First-principles data

formula	symmetry	case	functional	remark	result
MgTl2SiSe4	P4/nbm	-	r2SCAN+rVV10	-	formation energy -0.74 eV per atom
GaInCdSe4	I-4	-	DFT (r2SCAN)	-	formation energy -0.74 eV per atom
NbO3CN	C2	-	r2SCAN+rVV10	-	volume 14.8 Å³ per atom
Ti4ON3	R-3m	-	DFT (r2SCAN)	-	density 5.41 g/cm³; energy above competing phases 30 meV/atom; cohesive energy 6.62 eV/atom; states at Fermi level 0.42 per eV per atom
PdY6Br10	P-1	-	r2SCAN+rVV10	-	magnetic moment 0.00 μB per atom
Sm3AgSiSe4S3	P63	-	r2SCAN+rVV10	-	volume 22.8 Å³ per atom
KGe3TaO9	P-6c2	gap: G0W0	the Bethe-Salpeter equation (on r2SCAN's bands)	-	binding energy of the lowest singlet exciton by the Bethe-Salpeter equation 1.339 eV; height of the first bright exciton above the lowest singlet 13 meV; separation of the lowest singlet from the first that isn't dark 13 meV; total oscillator strength of the first bright exciton 0.46 per nm³; best-polarised oscillator strength of the first bright exciton 1.4 per nm³; height of the lowest singlet exciton above the lowest triplet 294.1 meV
Al2YB2	I4/mmm	-	DFT (r2SCAN)	-	volume 13.2 Å³ per atom
PbRa2F6	Fmm2	-	DFT (r2SCAN)	without LO-TO splitting	highest zone-center phonon 326 cm⁻¹
LiBiO2	Pccm	-	DD-r2SCANH with spin-orbit coupling	-	calculated band gap 3.67 eV
AlTcSi	P4/nmm	-	r2SCAN+rVV10	-	density-of-states mass of the electrons 1.66 mₑ; electron mass in the lightest direction 0.44 mₑ; electron mass in the heaviest direction 0.79 mₑ; electrons' distance to the next band at their edge 1.85 eV; density-of-states mass of the holes 1.39 mₑ; hole mass in the lightest direction 0.38 mₑ
CsWO4H	P2_1	-	DFT (r2SCAN)	-	density 5.81 g/cm³; energy above competing phases 93 meV/atom; cohesive energy 5.20 eV/atom
GePSeS2	P2_1/c	-	r2SCAN+D4	-	calculated least direct gap 2.12 eV
Zn5Sb2Br4	P31m	-	r2SCAN+rVV10	-	formation energy -0.52 eV per atom
TlAsTe2	R-3m	start: HSE06	G0W0 from HSE06	-	least direct gap by G0W0 from HSE06 0.65 eV; excess of the least direct gap over the band gap by G0W0 from HSE06 0.20 eV
TlGeI2Cl	Cm	-	r2SCAN with spin-orbit coupling	-	Rashba coefficient of the conduction edge in r2SCAN 1.75 eV Å; share of the conduction edge's spins on one axis in r2SCAN 99 %; overall share of the conduction edge's spins on one axis in r2SCAN 96 %; valley splitting of the valence edge in r2SCAN 0.000 meV